Calculated properties

SnGaCuRhLa (space group P4/nmm)
functional: r2SCAN
reflectivity for light of wavelength 450 nm: 46 %
reflectivity for light of wavelength 550 nm: 47 %
reflectivity for light of wavelength 633 nm: 59 %
reflectivity for light of wavelength 650 nm: 59 %

Ga$_{2}$Zn$_{2}$Ba (space group I4/mmm)
functional: r2SCAN
reflectivity for light of wavelength 450 nm: 54 %
reflectivity for light of wavelength 550 nm: 54 %
reflectivity for light of wavelength 633 nm: 47 %
reflectivity for light of wavelength 650 nm: 44 %

UN (uranium nitride) (space group R-3m)
functional: r2SCAN
reflectivity for light of wavelength 450 nm: 41 %
reflectivity for light of wavelength 550 nm: 52 %
reflectivity for light of wavelength 633 nm: 46 %
reflectivity for light of wavelength 650 nm: 45 %

GaIn$_{2}$Ru$_{2}$ (space group P4/mbm)
functional: r2SCAN
reflectivity for light of wavelength 450 nm: 35 %
reflectivity for light of wavelength 550 nm: 44 %
reflectivity for light of wavelength 633 nm: 42 %
reflectivity for light of wavelength 650 nm: 42 %

Zn$_{2}$Ag (space group Cm)
functional: r2SCAN
reflectivity for light of wavelength 450 nm: 71 %
reflectivity for light of wavelength 550 nm: 65 %
reflectivity for light of wavelength 633 nm: 62 %
reflectivity for light of wavelength 650 nm: 63 %

NbTaO$_{4}$ (space group P2/c)
functional: r2SCAN
reflectivity for light of wavelength 450 nm: 22 %
reflectivity for light of wavelength 550 nm: 31 %
reflectivity for light of wavelength 633 nm: 32 %
reflectivity for light of wavelength 650 nm: 32 %

ScNi4As2 (space group P42/mnm)
functional: r2SCAN
reflectivity for light of wavelength 450 nm: 45 %
reflectivity for light of wavelength 550 nm: 45 %
reflectivity for light of wavelength 633 nm: 49 %
reflectivity for light of wavelength 650 nm: 51 %

CoZrP (space group P6$_{3}$/mmc)
functional: r2SCAN
reflectivity for light of wavelength 450 nm: 39 %
reflectivity for light of wavelength 550 nm: 43 %
reflectivity for light of wavelength 633 nm: 45 %
reflectivity for light of wavelength 650 nm: 46 %